HSE06 hybrid DFT run on stannite-type Cu2HgGeTe4 finished: theoretical smallest direct gap = 0.367 eV
DFT (PBEsol) run on SnGe7Te8 [Pm], neutral Te vacancy (site 3 of 6), 32-atom cell, from the pure elements finished: formation energy = 1.95 eV
r2SCAN meta-GGA run on SrScSb [P4/nmm], Hf substituting for Sc, 1 in 8 finished: substitution energy = 0.80 eV
DFT (PBEsol) run on V3W5 [P4/mmm], (110) surface, 8.7 Å film finished: work function = 4.85 eV
HSE06 hybrid DFT run on intermetallic Ir2Co (100) surface [C2/m, No. 12], 9.3 Å thick finished: work function = 4.91 eV
PET-MAD-S 1.6 (machine-learned potential) run on La2Pd4GaAs3 (lanthanum palladium gallium arsenide) [P-4m2, No. 115], neutral As-on-Pd antisite (site 2 of 3), 30-atom host supercell, chemical potentials taken from the elemental phases finished: formation energy = 1.71 eV
PET-OMat-S (machine-learned potential) run on intermetallic Rh3Ni [Pm-3m, No. 221] finished: lowest optical phonon at the zone centre (negative if imaginary) = 149.8 cm⁻¹
DFT-LDA run on intermetallic Ba7Sr4Ca (10-10) surface [P-3m1, No. 164], 17.5 Å thick (remark: doubtful: it includes the strain energy of another functional's geometry) finished: surface energy = 0.63 J/m2
r2SCAN meta-GGA run on LaAg8Te6 (lanthanum silver telluride) [R-3, No. 148], In substituting for Ag (7-fold site), 1-in-16 replacement finished: substitution energy = -0.79 eV
v2-sregTM run on MnAgIn2S4 [I-42m] finished: theoretical band gap = 0.00 eV
BEEF-vdW run on Fr2TlAlF6 [Fm-3m] finished: theoretical widest gap near the Fermi level = 5.797 eV, theoretical gap between filled and empty levels = 5.797 eV
r2SCAN meta-GGA run on NbSe4 (niobium selenide) [C2/c, No. 15], Zr substituting for Nb, 1-in-6 replacement (remark: doubtful: the cells may differ in a second way, such as a distortion that only some of them made, so their differences needn't come from the stated change) finished: density of states within about 0.4 eV of the Fermi level = 0.212 states/eV per atom
r2SCAN meta-GGA run on intermetallic SrAgZn2In (100) surface [Imm2, No. 44], 6.5 Å thick finished: work function = 3.42 eV
r2SCAN meta-GGA run on ZrU3S4Se4 [Pm] finished: net magnetic moment = 0.50 μB/atom
vdW-DF3-opt2 run on intermetallic La8PtAu2, (110)-oriented film, around 10 Å in thickness, indices relative to the ordered structure's axes finished: density of states within about 0.2 eV of the Fermi level = 1.327 states/eV per atom
DFT (PBEsol) run on intermetallic ScPt2Zn3 [P6/mmm, No. 191], Hf substituting for Sc, 1-in-6 replacement finished: substitution energy = 0.46 eV
DFT (PBEsol) run on HfIrGe [P63mc], neutral Hf vacancy, 36-atom cell, from the pure elements finished: formation energy = 3.35 eV
r2SCAN meta-GGA run on intermetallic Hf5Rh4Zn (110) surface [P4/mmm, No. 123], 9.3 Å thick finished: theoretical band gap = 0.00 eV
r2SCAN meta-GGA run on HfTiB4 [I-4m2], (100) surface, 6.4 Å film finished: work function = 4.63 eV
HSE06 hybrid DFT run on intermetallic CrGaAl2 [I4/mmm, No. 139], neutral Al-on-Ga antisite, cell size N_atoms = 32 finished: density of states within about 0.4 eV of the Fermi level = 0.220 states/eV per atom, net spin moment of the cell = 0.014 μB, largest spin moment on one atom = 3.306 μB
DFT (PBEsol) run on GdNiO3 (gadolinium nickel oxide) [R-3c, No. 167] finished: spin polarisation near the Fermi level = -12.48 %, largest spin moment on one atom = 6.859 μB
SevenNet-l3i5 (machine-learned potential) run on Ge7C [Pm], Al substituting for Ge (site 3 of 7), 1 in 28 finished: substitution energy = -0.34 eV
r2SCAN meta-GGA run on ordered In1.5Al0.5NP [Pm, No. 6] finished: volume = 20.7 Å³/atom
HSE06 hybrid DFT run on Pb3Sn2SeTe4 [Cm, No. 8], As substituting for Te (site 2 of 4), 1-in-12 replacement finished: theoretical widest gap near the Fermi level = 0.455 eV, theoretical gap between filled and empty levels = 0.000 eV
DFT (PBEsol) run on ordered Ge0.125Si0.875 [R-3m, No. 166] finished: density of states within about 0.4 eV of the Fermi level = 0.462 states/eV per atom
sX-LDA run on Ba2GeBi2 (010) surface [C2/m, No. 12], 9.2 Å thick (remark: doubtful) finished: electron affinity = 3.38 eV
GAM run on intermetallic Ti4RuNi3 [P4/mmm, No. 123], Pt substituting for Ni (site 2 of 3), 1-in-12 replacement finished: substitution energy = -0.76 eV
HISS run on LiRuBi2O6 (lithium ruthenium bismuth oxide) [P21/c, No. 14], neutral O vacancy (4-fold site), cell size N_atoms = 40 (remark: not the ground state) finished: theoretical widest gap near the Fermi level = 1.424 eV, theoretical gap between filled and empty levels = 1.424 eV, net spin moment of the cell = 10 μB, largest spin moment on one atom = 1.860 μB
DFT (PBEsol) run on intermetallic Ti2CrRh (110) surface [P4/mmm, No. 123], 10.6 Å thick finished: density of states within about 0.2 eV of the Fermi level = 1.013 states/eV per atom, spin polarisation near the Fermi level = -23.52 %, largest spin moment on one atom = 1.989 μB
optB88-vdW run on intermetallic CaZnIn [Pnma, No. 62], neutral In-on-Zn antisite, 24-atom host supercell, chemical potentials taken from the elemental phases (remark: doubtful: it includes the strain energy of another functional's geometry) finished: formation energy = 0.10 eV
DFT (PBEsol) run on intermetallic Mn2Fe5Co (100) surface [I4mm, No. 107], 3.9 Å thick (remark: doubtful) finished: surface energy = 2.81 J/m2
PET-OMat-S (machine-learned potential) run on La6PSb5 [C2/m] finished: shear modulus (Hill average) = 28.49 GPa, Young's modulus (Hill average) = 72.51 GPa, Poisson's ratio (Hill average) = 0.272, longitudinal speed of sound in a polycrystal = 3.885 km/s, transverse speed of sound in a polycrystal = 2.173 km/s, elastic Debye temperature = 222.8 K